First-principles data

perovskite VYO3(121) (Pnma) / r2SCAN+U (remark: with the H2O split) / adsorption energy of H2O on a metal or metalloid ion less that of NH3: -0.49 eV
AuMn2CoO6(001) (C2/m), on: cation / r2SCAN+U (remark: with the H2O and NH3 split) / adsorption energy of H2O on a metal or metalloid ion less that of NH3: 0.76 eV
GaVO4 (gallium vanadate) (Cmcm), (110) face, on: cation / DFT (r2SCAN) (remark: with the H2O and NH3 split) / adsorption energy of H2O on a metal or metalloid ion less that of NH3: -0.28 eV